1. Cu at the (10-13)[1-210] symmetric tilt grain boundary in hcp Ru, 1.5 solute atoms per nm²: GGA-PBEsol (remark: the same calculation in r2SCAN missed its lab check) strongest-binding-site segregation energy, relative to the most stable site in bulk Ru (negative if bound) -0.62 eV